1. PbFCl-type LaSeF [P4/nmm], (001) surface: r²SCAN+rVV10 VBM depth below vacuum 6.44 eV
2. monoclinic iridium trifluoride (IrF3) [C2/m, monoclinic], (001)-oriented surface: r²SCAN+rVV10 VBM depth below vacuum 6.84 eV
3. orthorhombic barium imide (BaNH) [Ibam, orthorhombic], (100)-oriented surface: r²SCAN+rVV10 VBM depth below vacuum 2.13 eV
4. rhombohedral CuSr2O2Cl (10-14) [R-3m, rhombohedral]: r²SCAN+rVV10 VBM depth below vacuum 3.71 eV